Calculated properties

r²SCAN+SOC predicts that TlC<sub>4</sub>O<sub>2</sub>F<sub>2</sub> [P-1] has a spin-splitting energy ΔE (VB) of 0.00 meV, a valence-band spin-splitting constant of 0.00 eV Å, a spin-splitting energy ΔE (CB) of 0.00 meV and a linear spin-splitting coefficient of the conduction band of 0.00 eV Å. r²SCAN+SOC predicts that Rb<sub>2</sub>KBP<sub>2</sub> [C2/c] has a spin-splitting energy ΔE (VB) of 0.00 meV, a valence-band spin-splitting constant of 0.00 eV Å, a spin-splitting energy ΔE (CB) of 0.00 meV and a linear spin-splitting coefficient of the conduction band of 0.00 eV Å. r²SCAN+SOC predicts that P<sub>2</sub>O<sub>3</sub> [P2<sub>1</sub>] has a spin-splitting energy ΔE (VB) of 0.00 meV and a spin-splitting energy ΔE (CB) of 1 meV. r²SCAN+SOC gives Ba3LaBiS6 [R-3c] a spin-splitting energy ΔE (VB) of 0.00 meV, a valence-band spin-splitting constant of 0.00 eV Å, a spin-splitting energy ΔE (CB) of 0.00 meV and a linear spin-splitting coefficient of the conduction band of 0.00 eV Å. r²SCAN+SOC gives BaCuScSe<sub>3</sub> [P2<sub>1</sub>/m] a spin-splitting energy ΔE (VB) of 0.00 meV, a valence-band spin-splitting constant of 0.00 eV Å, a spin-splitting energy ΔE (CB) of 0.00 meV and a linear spin-splitting coefficient of the conduction band of 0.00 eV Å. r²SCAN+SOC gives Ba<sub>3</sub>In<sub>2</sub>Sb<sub>4</sub> [C2/c] a spin-splitting energy ΔE (VB) of 0.00 meV, a valence-band spin-splitting constant of 0.00 eV Å, a spin-splitting energy ΔE (CB) of 0.00 meV and a linear spin-splitting coefficient of the conduction band of 0.00 eV Å. r²SCAN+SOC predicts that Rb<sub>2</sub>SiTe<sub>2</sub>S [P-1] has a spin-splitting energy ΔE (VB) of 0.00 meV, a valence-band spin-splitting constant of 0.00 eV Å, a spin-splitting energy ΔE (CB) of 0.00 meV and a linear spin-splitting coefficient of the conduction band of 0.00 eV Å. r²SCAN+SOC predicts that LiNbTe<sub>3</sub>O<sub>12</sub> [P2] has a spin-splitting energy ΔE (VB) of 0.00 meV and a spin-splitting energy ΔE (CB) of 0.00 meV. r²SCAN+SOC gives CoPSe [Pbca] a spin-splitting energy ΔE (VB) of 0.00 meV, a valence-band spin-splitting constant of 0.00 eV Å, a spin-splitting energy ΔE (CB) of 0.00 meV and a linear spin-splitting coefficient of the conduction band of 0.00 eV Å. r²SCAN+SOC predicts that C<sub>15</sub>H<sub>13</sub>F [Cc] has a spin-splitting energy ΔE (VB) of 0.00 meV and a spin-splitting energy ΔE (CB) of 0.00 meV. r²SCAN+SOC gives ScInS<sub>2</sub> [P6<sub>3</sub>/mmc] a spin-splitting energy ΔE (VB) of 0.00 meV, a valence-band spin-splitting constant of 0.00 eV Å, a spin-splitting energy ΔE (CB) of 0.00 meV and a linear spin-splitting coefficient of the conduction band of 0.00 eV Å. r²SCAN+SOC predicts that RbPbAs [P3m1] has a spin-splitting energy ΔE (VB) of 140 meV, a spin-splitting energy ΔE (CB) of 310 meV and a linear spin-splitting coefficient of the conduction band of 2.3 eV Å. r²SCAN+SOC gives (NH4)2BeF4 [Pnma] a spin-splitting energy ΔE (VB) of 0.00 meV, a valence-band spin-splitting constant of 0.00 eV Å, a spin-splitting energy ΔE (CB) of 0.00 meV and a linear spin-splitting coefficient of the conduction band of 0.00 eV Å. r²SCAN+SOC predicts that NaHF<sub>2</sub> [Pnnm] has a spin-splitting energy ΔE (VB) of 0.00 meV, a valence-band spin-splitting constant of 0.00 eV Å, a spin-splitting energy ΔE (CB) of 0.00 meV and a linear spin-splitting coefficient of the conduction band of 0.00 eV Å. r²SCAN+SOC gives SbP5O14 [Pnma] a spin-splitting energy ΔE (VB) of 0.00 meV, a valence-band spin-splitting constant of 0.00 eV Å, a spin-splitting energy ΔE (CB) of 0.00 meV and a linear spin-splitting coefficient of the conduction band of 0.00 eV Å. r²SCAN+SOC gives Ra<sub>2</sub>AtBrF<sub>2</sub> [P4mm] a spin-splitting energy ΔE (VB) of 0.00 meV and a spin-splitting energy ΔE (CB) of 0.00 meV. r²SCAN+SOC predicts that KBeInF<sub>6</sub> [P2<sub>1</sub>/m] has a spin-splitting energy ΔE (VB) of 0.00 meV, a valence-band spin-splitting constant of 0.00 eV Å, a spin-splitting energy ΔE (CB) of 0.00 meV and a linear spin-splitting coefficient of the conduction band of 0.00 eV Å. r²SCAN+SOC gives In<sub>4</sub>P<sub>6</sub>N<sub>12</sub>S [Cm] a spin-splitting energy ΔE (VB) of 3 meV and a spin-splitting energy ΔE (CB) of 0.00 meV. r²SCAN+SOC predicts that C<sub>14</sub>H<sub>12</sub>Br<sub>2</sub>O<sub>2</sub> [C2/c] has a spin-splitting energy ΔE (VB) of 0.00 meV, a valence-band spin-splitting constant of 0.00 eV Å, a spin-splitting energy ΔE (CB) of 0.00 meV and a linear spin-splitting coefficient of the conduction band of 0.00 eV Å. r²SCAN+SOC gives CaCrO4 [Cmcm] a spin-splitting energy ΔE (VB) of 0.00 meV, a valence-band spin-splitting constant of 0.00 eV Å, a spin-splitting energy ΔE (CB) of 0.00 meV and a linear spin-splitting coefficient of the conduction band of 0.00 eV Å. r²SCAN+SOC predicts that V<sub>2</sub>Ru<sub>2</sub>SbAs [Pm] has a spin-splitting energy ΔE (VB) of 0.00 meV and a spin-splitting energy ΔE (CB) of 0.00 meV. r²SCAN+SOC gives KNa2AlO3 [Pnma] a spin-splitting energy ΔE (VB) of 0.00 meV, a valence-band spin-splitting constant of 0.00 eV Å, a spin-splitting energy ΔE (CB) of 0.00 meV and a linear spin-splitting coefficient of the conduction band of 0.00 eV Å. r²SCAN+SOC gives Ag2MgPdF6 [C2/m] a spin-splitting energy ΔE (VB) of 0.00 meV, a valence-band spin-splitting constant of 0.00 eV Å, a spin-splitting energy ΔE (CB) of 0.00 meV and a linear spin-splitting coefficient of the conduction band of 0.00 eV Å. r²SCAN+SOC predicts that BaCdGa<sub>4</sub>O<sub>8</sub> [Imm2] has a spin-splitting energy ΔE (VB) of 2 meV and a spin-splitting energy ΔE (CB) of 0.00 meV. r²SCAN+SOC predicts that LiI<sub>2</sub>Br [P1] has a spin-splitting energy ΔE (VB) of 15 meV, a valence-band spin-splitting constant of 0.24 eV Å and a spin-splitting energy ΔE (CB) of 9 meV. r²SCAN+SOC predicts that V<sub>2</sub>MoO<sub>8</sub> [C2/m] has a spin-splitting energy ΔE (VB) of 0.00 meV, a valence-band spin-splitting constant of 0.00 eV Å, a spin-splitting energy ΔE (CB) of 0.00 meV and a linear spin-splitting coefficient of the conduction band of 0.00 eV Å. r²SCAN+SOC gives Cs<sub>4</sub>GeSiS<sub>6</sub> [Cm] a spin-splitting energy ΔE (VB) of 0.00 meV and a spin-splitting energy ΔE (CB) of 0.00 meV. r²SCAN+SOC gives Pb4LuSb3O13 [R3m] a spin-splitting energy ΔE (VB) of 2 meV, a valence-band spin-splitting constant of 0.07 eV Å and a spin-splitting energy ΔE (CB) of 0.00 meV. r²SCAN+SOC predicts that Na<sub>3</sub>In<sub>2</sub>GaO<sub>6</sub> [C2/m] has a spin-splitting energy ΔE (VB) of 0.00 meV, a valence-band spin-splitting constant of 0.00 eV Å, a spin-splitting energy ΔE (CB) of 0.00 meV and a linear spin-splitting coefficient of the conduction band of 0.00 eV Å. r²SCAN+SOC gives Li<sub>2</sub>InPaBr<sub>8</sub> [P2/m] a spin-splitting energy ΔE (VB) of 0.00 meV, a valence-band spin-splitting constant of 0.00 eV Å, a spin-splitting energy ΔE (CB) of 0.00 meV and a linear spin-splitting coefficient of the conduction band of 0.00 eV Å. r²SCAN+SOC gives Li<sub>3</sub>PaS<sub>4</sub> [P2/c] a spin-splitting energy ΔE (VB) of 0.00 meV, a valence-band spin-splitting constant of 0.00 eV Å, a spin-splitting energy ΔE (CB) of 0.00 meV and a linear spin-splitting coefficient of the conduction band of 0.00 eV Å. r²SCAN+SOC gives C<sub>6</sub>H<sub>4</sub>N<sub>6</sub> [P2<sub>1</sub>/c] a spin-splitting energy ΔE (VB) of 0.00 meV, a valence-band spin-splitting constant of 0.00 eV Å, a spin-splitting energy ΔE (CB) of 0.00 meV and a linear spin-splitting coefficient of the conduction band of 0.00 eV Å.